At the PBEsol level, Al substituting for Mg in Mg2WPd9 [P4/mmm] (1 in 8) shows a density of states within about 0.4 eV of the Fermi level of 0.640 states/eV per atom.
According to r2SCAN+SOC, Ta3TiZrSi4 [P21] has a density of states within about 0.4 eV of the Fermi level of 0.371 states/eV per atom.
According to PBEsol, a tungsten atom occupying a niobium lattice site in Rh6MnNb [P4/mmm] (1 in 4) has a density of states within about 0.4 eV of the Fermi level of 0.913 states/eV per atom, a spin polarisation near the Fermi level of 25.35 %, a net spin moment of the cell of 11.85 μB and a largest spin moment on one atom of 3.216 μB.
According to r2SCAN, a lanthanum atom occupying a barium lattice site in AuBa2 [I4/mmm] (1 in 18) has a density of states within about 0.4 eV of the Fermi level of 0.884 states/eV per atom.
According to HSE06, a neutral gold monovacancy (next to 2 Mg, 6 Y and 1 Zn) in ZnAu3Y3Mg2 [Cm] (27-atom cell) has a density of states within about 0.4 eV of the Fermi level of 0.586 states/eV per atom.
At the HSE06 level, Cr3Si-type PtTi3 shows a density of states within about 0.4 eV of the Fermi level of 0.863 states/eV per atom.
According to HSE06, a beryllium atom occupying a cobalt lattice site in Pt3Co [Pm-3m] (1 in 8) has a density of states within about 0.4 eV of the Fermi level of 0.562 states/eV per atom, a spin polarisation near the Fermi level of -1.86 % and a largest spin moment on one atom of 2.519 μB.
According to HSEsol, RhPt4Cu7 [P-3m1] has a density of states within about 0.4 eV of the Fermi level of 0.359 states/eV per atom, a shear modulus (Hill average) of 84.37 GPa, a Young's modulus (Hill average) of 223.6 GPa, an elastic constant C11 of 392.0 GPa, an elastic constant C12 of 147.7 GPa and an elastic constant C13 of 132.5 GPa.
According to r2SCAN, a tantalum atom occupying a cobalt lattice site in Heusler AlCo2Ti (12.5% Ta) has a density of states within about 0.4 eV of the Fermi level of 0.442 states/eV per atom, a spin polarisation near the Fermi level of 31.83 % and a largest spin moment on one atom of 1.132 μB.
At the PBEsol level, a chromium atom occupying a vanadium lattice site in TaWVC3 [P3m1] (1 in 4) shows a density of states within about 0.4 eV of the Fermi level of 0.476 states/eV per atom, a spin polarisation near the Fermi level of 0.18 %, a net spin moment of the cell of 0.949 μB and a largest spin moment on one atom of 0.959 μB.
At the LAK level, a neutral carbon monovacancy (4-fold site) in WSiC2 [R3m] (28-atom cell) shows a density of states within about 0.4 eV of the Fermi level of 0.358 states/eV per atom.
At the r2SCAN level, Na substituting for Hf in HfZrV4 [F-43m] (1 in 4) shows a density of states within about 0.4 eV of the Fermi level of 1.440 states/eV per atom.
According to PBEsol, a phosphorus atom occupying a sulfur lattice site in AlCu3S4 [I-42m] (1 in 16) has a density of states within about 0.4 eV of the Fermi level of 0.576 states/eV per atom.
At the r2SCAN level, C substituting for N (site 3 of 4) in HfTi5N6 [P4/mmm] (1 in 24) shows a density of states within about 0.4 eV of the Fermi level of 0.390 states/eV per atom.
According to r2SCAN, a neutral nitrogen monovacancy in ZrHfCN [I-4m2] (32-atom cell) has a density of states within about 0.4 eV of the Fermi level of 0.243 states/eV per atom.
At the HLE17 level, a neutral Pt interstitial in Sr8PtBi5 [I-4] (28-atom cell) shows a density of states within about 0.4 eV of the Fermi level of 0.260 states/eV per atom.
According to PBEsol, a selenium atom occupying a tellurium lattice site in Sb3Te2 [R-3m] (1 in 26) has a density of states within about 0.4 eV of the Fermi level of 0.500 states/eV per atom.
According to r2SCAN+D3(BJ), a neutral silver-on-aluminum antisite (site 1 of 3) in Al6Ag [R-3m] (28-atom cell) has a density of states within about 0.4 eV of the Fermi level of 0.326 states/eV per atom.
According to r2SCAN+D3(BJ)+SOC, a neutral Ag interstitial in LaAg8Zn4 [C2/m] (26-atom cell) has a density of states within about 0.4 eV of the Fermi level of 0.352 states/eV per atom.
According to r2SCAN, an indium atom occupying a silicon lattice site (site 2 of 5) in SnSi5 [Cmc21] (1 in 30) has a density of states within about 0.4 eV of the Fermi level of 0.091 states/eV per atom.
According to SOGGA11, an antimony atom occupying an iridium lattice site in A15 IrNb3 (25% Sb) has a density of states within about 0.4 eV of the Fermi level of 0.951 states/eV per atom.
At the HSE06 level, CrIr2 [P-62m] shows a density of states within about 0.4 eV of the Fermi level of 0.698 states/eV per atom.
At the optB88-vdW level, a neutral sulfur-on-selenium antisite in ReTa2S5Se [Cm] (36-atom cell) shows a density of states within about 0.4 eV of the Fermi level of 0.407 states/eV per atom.
At the r2SCAN level, a rubidium atom occupying a cesium lattice site in AgCsCl3 [I4/mmm] (1 in 6) shows a density of states within about 0.4 eV of the Fermi level of 0.220 states/eV per atom.
According to HISS, La4Te2SeS [P2/m] has a density of states within about 0.4 eV of the Fermi level of 0.364 states/eV per atom.
According to r2SCAN+SOC, a gallium atom occupying an aluminum lattice site (site 1 of 2) in Al2Cu2Pd2ZrHf [P-4m2] (1 in 8) has a density of states within about 0.4 eV of the Fermi level of 0.387 states/eV per atom.
According to mTASK, a neutral tin-on-titanium antisite (site 2 of 2) in SnNbTi2 [Ama2] (32-atom cell) has a density of states within about 0.4 eV of the Fermi level of 0.993 states/eV per atom.
According to r2SCAN+SOC, a neutral aluminum monovacancy (site 1 of 2) in AlAg2 [Cm] (36-atom cell) has a density of states within about 0.4 eV of the Fermi level of 0.274 states/eV per atom.
According to HSE06, a germanium atom occupying a silicon lattice site (6-fold site) in MoTi2C2Si [P3m1] (1 in 8) has a density of states within about 0.4 eV of the Fermi level of 0.300 states/eV per atom.
At the BEEF-vdW level, InPdTi [P63/mmc] shows a density of states within about 0.4 eV of the Fermi level of 0.803 states/eV per atom.
According to r2SCAN+SOC, Si5C7 [Pmm2] has a density of states within about 0.4 eV of the Fermi level of 0.109 states/eV per atom.
At the HSE06 level, a neutral ruthenium monovacancy (site 1 of 2) in Al6CuNi3Ru2 [P4mm] (48-atom cell) shows a density of states within about 0.4 eV of the Fermi level of 0.253 states/eV per atom.